Li5ZnCu (C2)
functional: DFT (r2SCAN)
atomic volume: 15.2 A^3/atom

monoclinic Pd2Bi2TeSe (#4)
functional: optB88-vdW
atomic volume: 25.3 A^3/atom

monoclinic Ba6SeS4 (#12)
functional: DFT (PBEsol)
atomic volume: 35.4 A^3/atom

Ni3Ag5Au4In4 (P-43m)
functional: DFT (r2SCAN)
atomic volume: 16.9 A^3/atom

tetragonal Si8C2Sn5Ge (#121)
functional: DFT (PBEsol)
atomic volume: 21.1 A^3/atom

monoclinic TiZrNiSi3 (#6)
functional: MACE-MPA-0 (machine-learned potential)
atomic volume: 15.3 A^3/atom

K2NaCuF6 elpasolite
functional: DFT (r2SCAN)
remark: not the ground state
atomic volume: 13.7 A^3/atom

trigonal TiTaC2 (#164)
functional: DFT (r2SCAN)
atomic volume: 10.7 A^3/atom